Simulation summary

Formula  Case  Method  Si-Sn bond distance (bond to the leaving group) [Å]  Imaginary frequency magnitude [cm-1]
seventh transition state in the aqueous oxidation of the Si-Sn bond of SiF3-SnH3 (a cluster model of SiGeSn) by HO2⁻  3 further explicit waters, etchant at 1 mol/L, multistep oxidation; at this point: Sn-O forms, Si-Sn breaks, O-O breaks and 3 H transfers  B3LYP-D4/C-PCM  2.729  408